First-principles data

(Mg, W) co-doped monoclinic HfO2 (P21/c) with 6.25% Mg and 6.25% W on the cation sites, zero external stress, random alloy modelled by one Hf28Mg2W2O64 SQS by r2SCAN+rVV10 → mean Born effective charge of Mg 2.37 e, mean Born effective charge of Hf 5.16 e, mean Born effective charge of W 6.76 e, mean Born effective charge of O -2.54 e